Computed values

Formula & Space group & Case & Method & Remark & Ionization energy [eV] & experimental value \\
\hline
(001) scheelite-type lead tungstate surface & No. 88 & film thickness 11.9 Å & DFT-PBE & - & 6.91 & - \\
(11-20) SnPb4S2Se3 surface & No. 166 & film thickness 8.6 Å & DFT-PBE & - & 4.47 & - \\
PtSSe & - & nanosheet & DFT-PBEsol & doubtful & 6.31 & - \\
antimony telluride & No. 166 & nanosheet, 1 monolayer & r2SCAN+rVV10 & - & 5.05 & - \\
SnTiS4 & - & (110) slab, thickness ≈ 8 Å, indices referred to the ordered cell & DFT (LDA) & - & 6.28 & - \\
MoWS3Se & No. 8 & nanosheet, 3-layer-thick film & PBE+D3(BJ) & doubtful & 5.61 & - \\
low cristobalite (silica) & - & (100) facet, film thickness 5.0 Å & DFT-PBE & - & 8.52 & SiO2 (amorphous): ionisation energy 9.4 eV \\
(11-20) CdMgTe2 surface & No. 160 & film thickness 9.2 Å & DFT (r2SCAN) & - & 5.85 & - \\
(100) PtK2H4 surface & No. 139 & film thickness 11.4 Å & DFT-PBEsol & - & 4.93 & - \\
2H-SiC & P63mc & (10-10) surface, 10.7 Å film, hydrogen-capped & hybrid DFT (HSE06) & - & 5.56 & - \\
ZrO2 & Pca21 & (100) surface, 10.5 Å film & HSE06@PBE & - & 8.54 & - \\
(100) AlGa2NP2 surface & No. 44 & film thickness 5.4 Å & PW91 & - & 4.87 & - \\
Cs2PtC2 & P-3m1 & (11-20) surface, 5.8 Å film & HSE06@PBE & - & 1.84 & - \\
Cd2SbPS6 & - & nanosheet & r2SCAN+D3(BJ) & doubtful & 6.42 & - \\
(010) AlGa3N3P surface & No. 8 & film thickness 5.0 Å & hybrid DFT (HSE06) & - & 5.93 & - \\
SnGeSeTe & No. 6 & nanosheet, 1 monolayer & DFT-PBE & doubtful & 4.01 & - \\